Formula, Symmetry, System, Functional, Density of states within about 0.4 eV of the Fermi level [states/eV per atom]
BaPdCu5P2, P4/mmm, "neutral phosphorus antisite on the palladium site, supercell of 36 atoms", TM, 0.396
HfTi4C2N3, I4mm, -, r²SCAN+SOC, 0.311
A15 V3Ir, Pm-3n, "Pb substituting for V, 1 in 24", N12, 0.906
PdCu5Zn6, Cmmm, "neutral vacant copper site (site 2 of 3), supercell of 36 atoms", LDA, 0.287